Computed values

[HSE06 hybrid DFT] orthorhombic Ba1 O4 Y2 in Pnma, orthorhombic: theoretical least direct gap = 4.86 eV, theoretical band gap with spin-orbit coupling = 4.85 eV, density = 5.81 g/cm³, energy above competing phases = -19 meV/atom
[HSE06 hybrid DFT] monoclinic As3 Cd2 I1 in C2/c, monoclinic: theoretical least direct gap = 1.84 eV
[HSE06 hybrid DFT] P2-NaCoO2: theoretical least direct gap = 4.18 eV
[HSE06 hybrid DFT] Ag2HgGeSe4 in I-4: theoretical least direct gap = 0.82 eV, density = 6.23 g/cm³, energy above competing phases = -15 meV/atom